RPBE//r2SCAN+rVV10 gives the reaction N-H* + Ge(NMe2)4 → N-Ge(NMe2)3* + HNMe2 (first ligand exchange) on β-Si₃N₄(0001) functionalized with 6.0 NH₂ and 6.0 NH per square nanometer (simulation cell of area 1.50 nm²) (remark: r2SCAN+rVV10 missed its lab check on barriers) a reaction barrier with respect to the adsorbed initial state of 2.91 eV, a transition-state energy relative to the separated reactants of 3.32 eV, a reverse activation barrier Ea,r with respect to the adsorbed products of 2.25 eV and an overall ΔE‡ including the desorption step (greatest rise from any state to any that follows it) of 3.32 eV.
rev-vdW-DF2 predicts that the TS for inward diffusion of N at W(110) (6 N adatoms per cell (10.5 per nm²), the least tightly bound one between its lowest-energy adsorbed and absorbed (up to 2.15 Å deep) states, the rest staying on the surface) (remark: the saddle leads to a state with another adatom moved) has a maximum host displacement Δr_max due to all N atoms in the cell of 0.72 Å and a substrate distortion energy E_dist per cell from all nitrogen atoms combined of 3.33 eV.
r2SCAN-D4/SMD//B3LYP-D4 with no outer waters gives the aqueous conversion of [Zr(C2H3O3)(OH)(H2O)5]²⁺ (dodecahedral, singlet, ligand bound by 1 alcohol OH and 1 carboxyl O, protonated at coordinated alcohol O) to [Zr(C2H2O3)(H2O)6]²⁺ (dodecahedral, singlet, ligand bound by 1 alcohol O and 1 carboxyl O) (balanced by liquid water; ligand, in any protonation state: glycolate) (remark: not checked against measurements) a standard Gibbs energy difference (products − reactants) at 25 °C of -9.0 kJ/mol.
B3LYP-D4/C-PCM with 12 explicit outer waters predicts that Zr(C₂H₅O₂)(OH)(H₂O)₅²⁺ (aq) (capped octahedral, singlet, ligand bound by 1 alcohol O, protonated at alcohol O; ligand, in any protonation state: ethylene glycol) has an average bond distance between Zr and the ligand's alcohol O of 1.987 Å, an average Zr–O(hydroxide) bond length of 2.043 Å, a mean Zr–O(aqua) distance of 2.273 Å, a number of solute–H···OH₂ hydrogen bonds to the outer waters of 9 and a number of solute–outer water hydrogen bonds with the solute as acceptor of 4.
DD-PBE0 on HSE06 geometries predicts that a defect pair of a Zr atom occupying an Al lattice site and a Mg atom occupying an Al lattice site in 2H-aluminum nitride (charge -1, spin 1/2, about Cs symmetry, nucleus: Zr with 5 N at 1.99 to 2.73 Å, part of the defect and with the most spin) (remark: hardly checked against measurements for such a metal; the orbital term is left out, and may be large; the isotropic part lacks core polarization) has a ⁹¹Zr anisotropic hyperfine coupling constant b (A∥ = a + 2b) of 19.1 MHz.
r2SCAN on an unrelaxed geometry taken from a crystal gives gaseous Fe3(CO)9S2 (from the crystal, s.g. P1̄, 2 f.u./primitive cell) an E(S = 1) − E(S = 0) of 155 kJ/mol, an E(S = 2) − E(S = 0) of 330 kJ/mol, an E(S = 3) − E(S = 0) of 510 kJ/mol, an E(S = 4) − E(S = 0) of 722 kJ/mol, an E(S = 5) − E(S = 0) of 959 kJ/mol and an E(S = 6) − E(S = 0) of 1262 kJ/mol.
r2SCAN+rVV10 gives a Ca atom occupying an Al lattice site in ordered AlSb₀.₇₅As₀.₂₅ [#215] (chemically ordered alloy) an unpaired-electron count n_unp at a net charge of 0 of 1, an unpaired-electron count n_unp at a net charge of -1 of 0.0 and a local magnetic moment on the Ca atom in charge state 0, within its PAW sphere of 0.02 μ_B.
HSE06 hybrid DFT predicts that Ru on Ge's site in alpha-quartz GeO2 [P3121] has a classical electron capture barrier for charge state +1 of 0.88 eV and an emission peak energy for radiative electron capture in charge state +1 of 1.87 eV.
rev-vdW-DF2 gives an ordered monolayer of the thiol C7H8S (R-SH → RS* + H*, R = benzyl, H* on a surface anion) on bare ZnO(101̄0) in the wurtzite structure (molecular coverage 3.98 nm⁻², 2 per periodic cell) (remark: this kind of calculation missed its lab check; such changes were mostly too negative) a ΔWF upon coating (vacuum-level offset, band bending not included) of -0.64 eV.
r2SCAN meta-GGA predicts that a free-standing 0.61 nm diameter [0001] nanowire of VSi2 [P6222] (15 atoms per repeat, as V5Si10, 300 K, current along the wire) (remark: not checked against measurements; partly reconstructed from the ideal cut; magnetic here, unlike the bulk, perhaps spuriously; functionals differ widely on its moments; its moments gain little, and may vanish with more k-points) has a G_ball of 1.25 G₀, a ballistic conductance per unit cross-sectional area of 0.325 ×10¹⁵ S/m², a ballistic conductance per unit area relative to bulk of 0.808, a conductivity normalised by its bulk value at the same constant τ of 0.641 and a majority-spin fraction of the ballistic conductance of 52 %.
PBEsol on HSE06 geometries gives an Au atom occupying a Sn lattice site in rutile tin dioxide (charge 0, spin 1/2, about C2h symmetry, nucleus: Sn with 6 O at 2.05 to 2.09 Å, 3.71 Å from the atom with the most spin, mean of 4 alike) a ∫(ρ↑ − ρ↓) dV over the atom's Voronoi cell of 0.001 electrons.
rev-vdW-DF2 gives the reaction Mo((CH3)3CN)2(N(CH3)2)2* → Mo(CH3C(CH2)(CH3)N)((CH3)3CN)(N(CH3)2)2* + H* on Mo/Si-terminated tetragonal MoSi2(110) (remark: this method puts whole depositions too far uphill) a reaction energy with each species adsorbed separately of -0.05 eV.
dielectric-dependent r2SCAN hybrid on r2SCAN geometries predicts that the perfect screw dislocation in GaAs [F-43m] (Burgers vector 1/2⟨110⟩, line along ⟨110⟩, core structure: shuffle set, in the middle of a six-membered ring, dipole array with cores 20 Å apart) (remark: not checked against measurements) has a dislocation energy per unit length, including core and elastic contributions of 0.869 eV/Å.
PBE0-D3(BJ) on r2SCAN+rVV10 geometries gives the reaction Si-Si + H2 → Si-H + H-Si of one molecule with one Si-Si bond in amorphous SiOₓ with x = 1.5 (modelled as Si44O66) (at one 2.41 Å bond picked as typical, with the attacked Si bonded to 4 Si, and the leaving Si to 2 O and 2 Si at angles of 102°, 110° and 118° to the bond) (remark: the same calculation in r2SCAN+rVV10 missed its lab check on reaction energies; the glass is a bond-switching model) an energy of the product minus that of the free molecule plus the empty glass of 0.53 eV.
HSE06 hybrid DFT predicts that N on O's site next to Sc on Zr's site in monoclinic ZrO2 [P21/c] (charge +1, spin 1/2, on the O site with 3 Zr at a mean 2.09 Å, about C1 symmetry, nucleus: Sc with 6 O at 2.06 to 2.27 Å and 1 N at 2.13 Å, part of the defect, 2.13 Å from the atom with the most spin) (remark: transition-metal guests' couplings missed their lab check) has an isotropic ⁴⁵Sc hyperfine coupling constant A_iso of -6.73 MHz and an anisotropic hyperfine constant b of ⁴⁵Sc (A∥ = a + 2b) of 1.29 MHz.
CCSD(T)//ωB97X-D3(BJ) gives electron ionization of gaseous Zn(SiCl₃)Cl with neutral loss of ZnCl to leave SiCl₃⁺ and 2 free electrons (remark: not checked against measurements) a 0 K thermochemical threshold energy of 11.00 eV.
HSE06 hybrid DFT predicts that N on O's site in amorphous Ga-Zn oxide (Ga:Zn = 1:1) (at an O site originally bonded to Ga at 1.85 Å, Ga at 1.89 Å, Zn at 2.12 Å, Zn at 2.25 Å) (remark: a learned potential made the glass; not checked against measurements, and a related check on crystals missed; one site in one model) has an energy of the oxygen vacancy filling reaction with half a molecule of N₂ (defect charge 0 unfilled and -1 filled, Fermi level at the conduction band minimum, negative if favoured) of -0.52 eV and an energy of the oxygen vacancy filling reaction with half a molecule of N₂ (defect charge +2 unfilled and -1 filled, Fermi level at the conduction band minimum, negative if favoured) of -1.55 eV.
HISS gives an As atom occupying an Al lattice site in alpha-alumina [#167] (total magnetic moment 0 μB for q = -2 and 1 μB for q = -3) (remark: one charge is never the lowest (negative U); such values missed their lab check) a Franck–Condon shift dFC in charge state -2, from the geometry of charge state -3 of 2.15 eV, a Huang-Rhys parameter for charge state -2, from the relaxed geometry of charge state -3 of 48, an effective phonon energy ħΩ in charge state -2, along the -2/-3 configuration coordinate of 39 meV, a Franck–Condon shift dFC in charge state -3, from the geometry of charge state -2 of 2.26 eV, a Huang-Rhys parameter for charge state -3, from the relaxed geometry of charge state -2 of 53 and an effective phonon energy ħΩ in charge state -3, along the -2/-3 configuration coordinate of 38 meV.
r2SCAN+rVV10 predicts that a Cl atom (bonded to Al, and to Hf of the surface) of intact adsorbed AlCl3 on hydroxylated monoclinic HfO₂(001) surface (7.6 bridging OH/nm²) (coverage = 0.95/nm2) (remark: at best metastable, as a reacted form is lower) has an interatomic distance between bonded Cl and Al atoms of 2.18 Å, a Cl–Hf(surf) bond length of 2.89 Å and a height relative to the topmost heavy atom of the surface before adsorption of 1.6 Å.
r2SCAN + T-matrix and Boltzmann transport gives Si on N's site in wurtzite GaN [P63mc] (neutral, 1 unpaired electron, 1e20 defects/cm³) (remark: this method missed its lab check; leaves out scattering by the defect's spin or reorientation; the change in the bonds probably reaches beyond the atoms calculated) an average inverse relaxation time for phonon-defect scattering at 1 THz of 0.85 ns⁻¹, an average inverse relaxation time for phonon-defect scattering at 1.5 THz of 5.3 ns⁻¹, an average inverse relaxation time for phonon-defect scattering at 2 THz of 23 ns⁻¹, an average inverse relaxation time for phonon-defect scattering at 3 THz of 140 ns⁻¹, an average inverse relaxation time for phonon-defect scattering at 4 THz of 160 ns⁻¹ and an average inverse relaxation time for phonon-defect scattering at 6 THz of 82 ns⁻¹.
RPBE//rev-vdW-DF2 predicts that the reaction 19/2 TiSi(s) + TiCpCl3(g) → 19/4 TiSi2(s) + 5 TiC(s) + 3/4 TiCl4(g) + 5/2 H2(g) (remark: this method missed its lab check, putting depositions too far uphill) has an electronic contribution to the reaction energy of -0.49 eV, a ΔrG at 200 °C, pi = 1 bar for every gas of -2.38 eV, a ΔrG at 300 °C, pi = 1 bar for every gas of -2.64 eV and a ΔrG at 400 °C, pi = 1 bar for every gas of -2.89 eV.
r2SCAN meta-GGA gives wurtzite ZnS alloyed with Mg at 50% of the cation sites (no applied stress, one quasirandom Zn₂₄Mg₂₄S₄₈ supercell, single-domain homogeneous reversal by way of the h-BN-type structure) a switched charge density along c divided by two (Ps) of 59.1 μC/cm2.
GGA-PBEsol gives C at the coincidence interface of Cu(111) with C-terminated 3C-SiC(-1-1-1) (one solute atom per 0.72 nm², matched at 13:9 surface cells, rotated by 13.9°, SiC strained by -1.4% and -1.4%) (remark: the same calculation in r2SCAN missed its lab check; an idealized interface, with no sites tried inside the SiC) a change in Griffith work of interfacial separation per solute atom (Rice-Wang, negative if embrittling), solute on the copper fracture surface of -0.08 eV.
rev-vdW-DF2 gives chd* → cyclo[CH₂CHCHCHCHCH]* + H* on the (0001) facet of Ru precovered with 5.9 CH₃ per square nanometre (1.02 nm² cell, chd: 1,3-cyclohexadiene) (remark: this method missed its lab check on clean surfaces' barriers) a barrier height from the adsorbed reactant to the transition state of 0.28 eV and a change in transition-state energy from the clean surface, with both energies relative to the gas of 1.46 eV.
LAK on r2SCAN geometries predicts that 4H-SiC (P63mc) with Zn on 1.56% of the Si sites (7.6×10²⁰ cm⁻³) (periodic array of neutral dopants, site beside 4 C (hexagonal), at the undoped r2SCAN lattice, site symmetry 3m, no spin-orbit coupling) (remark: not checked against measurements; another form is close in energy, and other methods may prefer it) has a dopant-induced CB edge shift (host-core reference) of 0.068 eV, an unfolded weight at the conduction band edge Ec of 98 %, a Zn-projected weight of the conduction-band edge of 0.5 % and a spin splitting at the bottom of the conduction band (E_minority − E_majority) of 0.008 eV.
r2SCAN meta-GGA predicts that a Cu atom occupying a Ta lattice site in Ta₄N₃ [#139] (B1-derived structure with ordered vacancies, energetically preferred inequivalent site) has a q_Bader(Cu) of 0.16 e, a magnetic moment on the Cu atom of 0 μ_B, a relaxation volume ΔV_rel of -0.8 Å^3, a nearest Cu–N separation of 2.31 Å and a nearest Cu–Ta separation of 2.65 Å.
optB86b-vdW gives a bilayer of SnSSe (Se-Sn-S from the bottom) on SnS2 in AbC BaC stacking (sites lettered from the bottom, anions in capitals, strained to a common lattice) (remark: not checked against measurements) a calculated Eg of 0.60 eV.
r2SCAN on PBEsol geometries gives Ru₆₀Ta₁₅C₂₅ with an amorphous structure (prepared by the melt-quenching technique) (remark: some light atoms bonded to each other; a learned potential made the glass) a Fermi-level density of states of 0.67 states/(eV atom).
r2SCAN+rVV10 predicts that interstitial Ti in Ge4SeS3 [P-1] (an ordered alloy) (remark: this charge state isn't settled) has a Ti–S nearest-neighbour bond length for charge +4 of 2.33 Å, a Ti–S nearest-neighbour bond length for charge +3 of 2.34 Å, a Ti–S nearest-neighbour bond length for charge +1 of 2.36 Å, a Ti–S nearest-neighbour bond length for charge -1 of 2.47 Å and a Ti–S nearest-neighbour bond length for charge -2 of 2.51 Å.
r2SCAN meta-GGA gives an O atom (bonded to 1 In and 2 Ga; 3.35 Å from the defect) at an O vacancy with one H 2.7 Å away (charge -1; as H on metal; the missing O was bonded to 2 In and 1 Zn; the metals nearest to the vacant site are Zn at 1.7 Å, In at 1.7 Å, In at 2.3 Å, Zn at 3.2 Å and In at 3.3 Å) in amorphous InGaZnO4 of low density (5.53 g/cm³) (remark: not checked against measurements; a learned potential made the glass; metals trap two of the electrons, and in HSE06 such forms are almost never as stable as charge +1; without the cell's charged background, about 0.2 eV higher per unit of positive charge; with the core hole its sign may differ) an initial-state O 1s core-level binding energy shift relative to the O average in the defect-free film of 0.08 eV and an initial-state chemical shift of the O 1s XPS binding energy from the same atom's defect-free value of -0.03 eV.
r2SCAN meta-GGA gives a N antisite on the B site in h-boron nitride (total magnetic moment 1 μB for q = +1 and 0 μB for q = 0) a ΔQ (+1/0) of 1.94 amu^½ Å and a largest shift in atomic position between the relaxed +1 and 0 charge states of 0.43 Å.
LC-ωPBE-D3(BJ)/SMD//B3LYP-D4 predicts that the wet-etch step in which HF and H₃O⁺ in water jointly break the Si-N bond of the SiCN cluster model SiF₃-NHSi(CH₃)₃ (1 M pre-complexed etchant, +3 explicit H2O, associative route) (remark: this method missed its lab check; no saddle was found, so a constrained structure stands in for it) has an activation free energy ΔG‡ from the isolated reactants to TS1 at 25 °C (H transfer with formation of the Si-F bond) of 44.6 kJ/mol.